We ran harmonic transition-state theory on rev-vdW-DF2 on the reaction CH3CH2I* → C2H5* + I* on Ir(111) precovered with 11.6 F per nm² (1.03 nm² cell) (remark: this method missed its lab check on clean surfaces' barriers; any barrier to entering the layer is left out) and found that its base-10 logarithm of the reaction probability per incident gas molecule at 300 °C, if not blocked by the layer is 0.0.
When nitrogen-doped 4H-SiC (P6_3mc) with [N_Si] = 3.8×10²⁰ cm⁻³ (0.781% of that sublattice) (r2SCAN cell dimensions of the dopant-free crystal, periodic neutral dopants, k site 4-fold coordinated by C, local point group m, spin-orbit effects excluded) is calculated with LAK on r²SCAN geometries (remark: not checked against measurements; another form is close in energy, and other methods may prefer it; other states lie between the host-like edges), the calculated ΔE_g on doping (host-like band edges) is 0.006 eV.
When the reaction SiCl3OCH(CH3)2* → SiCl2OCH(CH3)2* + Cl* on Si/Ti-terminated Ti5Si3(0001) is calculated with optB88-vdW//rev-vdW-DF2 (remark: not checked against measurements; the program warned about an electronic state), the energy change of the surface reaction, each species adsorbed on its own is -2.25 eV.
When a substitutional Au dopant neighboring a substitutional Sn dopant in Si (silicon) (total magnetization (μB): 2 for q = +1, 1 for q = 0) is calculated with r2SCAN (remark: the spin is unsure; a lower electronic state was found; such barriers missed their lab check, and real ones can be far lower), the Marcus activation energy for electron capture by the defect in charge state +1 is 0.59 eV and the non-radiative hole-capture barrier by Marcus theory, starting from charge state 0 is 0.01 eV.
We ran r2SCAN on F on O's site in amorphous InGaZnO4 (cooled at 3 K/ps) (charge +1, as a fluoride ion, with F bonded to In at 2.23 Å, Zn at 2.24 Å, In at 2.30 Å) (remark: a learned potential made the glass) and found that its harmonic frequency of the defect's highest localized mode with the host clamped is 337 cm^-1 and its Bader charge q_Bader of that F is -0.80 e.
We ran rev-vdW-DF2 on r²SCAN+rVV10 geometries on one Kr atom in a-Y2Si2O7 (guest in the most stable position of one cell, its centre 2.5 Å from the nearest atom of the empty glass, nearest guest–host pair Kr–O at 2.76 Å) (remark: not checked against measurements; a learned potential made the glass) and found that its E(host + dissolved gas) − E(host) − E(free gas) is 0.88 eV.
When SiH3Cl on iPr-amd-precovered Ni/Si-terminated NiSi(111) (1.3 iPr-amd/nm²) (1.54 nm² cell, iPr-amd: N,N'-diisopropylacetamidinate) is calculated with r²SCAN+rVV10//rev-vdW-DF2 (remark: the same calculation in rev-vdW-DF2 missed its lab check on clean surfaces; an adsorbed state may be short-lived; the clean surface's cell may differ in width), the shift in adsorption energy vs. the clean surface (positive if weaker) is -0.12 eV.
When Ge on Ga's site with added H near the interface of Si3N4 on the polar faces of GaN (at a depth of 3.2 Å in GaN, measured from interface 1 between its Ga face (0001) and Si3N4) is calculated with HSE06 (remark: one site in one model; the passivant doesn't stay bonded at the defect; not checked against measurements), the binding energy (BE) relative to gas-phase atomic H (E_F − E_VBM = 0 in GaN, positive means bound) is 3.17 eV and the H removal energy referenced to the free atom at E_F = (E_c + E_v)/2 of GaN (positive if bound) is 1.57 eV.